Simulation summary

formula	symmetry	theory	result
Sc3Pd4Si4	Immm	r2SCAN meta-GGA	calculated energy band gap 0.0 eV
CaMgIrSn	Cmc21	r2SCAN meta-GGA	ρ × λ (worst axis) 83.3 ×10⁻¹⁶ Ω m²
TaMnCoAl	F-43m	r2SCAN meta-GGA	elastic constant C11 418 GPa; elastic constant C12 133 GPa; elastic constant C44 148 GPa
Ba3MgUS6	R-3c	HSE06 hybrid DFT	calculated Eg^dir 2.46 eV
HgTiMoO6	P3	r2SCAN meta-GGA	ab-plane effective electron mass 1.3 m_e; me*[001] 1.0 m_e
RhPdZn2	P4/mmm	r2SCAN meta-GGA	zz component of the Zn electric-field-gradient tensor in its principal axis system 0.58 ×10²¹ V/m²; (Vxx − Vyy)/Vzz at the Zn site 0.00; abs(CQ) for Zn 1.72 MHz; highest Zn NQR frequency 0.517 MHz
Ag3NpCl7	Cm	HSE06 hybrid DFT	calculated Eg^dir 2.28 eV
PaCuGeO	P4/nmm	r2SCAN meta-GGA	volume per atom 15 Å³ per atom
Tl3La3US8	R-3m	r²SCAN+rVV10	volume per atom 30 Å³ per atom
LiHgNpO5	C2/c	r2SCAN meta-GGA	elastic constant C11 68.9 GPa; elastic constant C12 36.6 GPa; elastic constant C13 44.9 GPa; elastic constant C22 91.8 GPa; elastic constant C23 44.5 GPa; elastic constant C33 106 GPa
NbPd4In	C2/m	r2SCAN meta-GGA	abs(CQ) for In 101 MHz; highest In NQR frequency 16.3 MHz
Rb3ScTh2Te6	C2/m	r²SCAN+rVV10	mean Rb Bader volume 29.3 Å^3; mean Sc Bader volume 13.0 Å^3; mean Th Bader volume 25.3 Å^3; mean Te Bader volume 47.7 Å^3
RbLiErCl5	C2/c	r²SCAN+rVV10	volume per atom 29 Å³ per atom
La3ZrIn12	P4/mmm	r2SCAN meta-GGA	intraband plasma frequency 4.42 eV; square root of the mean-square Fermi velocity 6.97 ×10⁵ m/s; resistivity–mean free path product (ρλ) 19.3 ×10⁻¹⁶ Ω m²; ωp,min 3.98 eV; plasma frequency along the direction where it is highest 4.62 eV; ρλ product along the best axis 17.6 ×10⁻¹⁶ Ω m²
Ti3Cr2Ge3	P63/mcm	r2SCAN meta-GGA	n(Ge 4p) per atom summed over filled states 3.1; Ge 4p-band center vs. EF (occupied states) -3.81 eV
Sr2NiIr2	Immm	r2SCAN meta-GGA	volume per atom 22 Å³ per atom
La2In2Sn	C2/m	r2SCAN meta-GGA	ε2^inter(3 eV) 14; ε2^inter(5 eV) 8.1
Fr3Rb2(O2)4	C2/m	r²SCAN+rVV10	intraband plasma frequency 0.47 eV; square root of the mean-square Fermi velocity 0.55 ×10⁵ m/s; resistivity–mean free path product (ρλ) 135 ×10⁻¹⁶ Ω m²; ωp,min 0.23 eV; plasma frequency along the direction where it is highest 0.71 eV; ρλ product along the best axis 62.5 ×10⁻¹⁶ Ω m²
UAsSe4	P2/m	r²SCAN+rVV10	density-of-states mass md* for holes 2.4 m_e; effective valence band density of states (300 K) 9.1e+19 cm⁻³; separation of the two highest valence bands in the VBM spin channel 0.07 eV
BaCa2Ag2In2	R-3m	r2SCAN meta-GGA	ε2^inter(0.5 eV) 33; ε2^inter(0.75 eV) 23; ε2^inter(1 eV) 19; ε2^inter(1.25 eV) 18; ε2^inter(1.5 eV) 19; ε2^inter(2 eV) 13
LuCo4B4	P42/nmc	r2SCAN meta-GGA	slope of ln(magnetic moment) vs. ln(volume) 2.61; B 242 GPa
NaCaNi	P-3m1	r2SCAN meta-GGA	mean Na Bader volume 28.9 Å^3; mean Ca Bader volume 32.3 Å^3; mean Ni Bader volume 28.3 Å^3
Tl3Fe2I8	P1	r²SCAN+U+rVV10	volume per atom 40 Å³ per atom
Y6SiS5	C2/m	r2SCAN meta-GGA	formation energy -2.1 eV atom⁻¹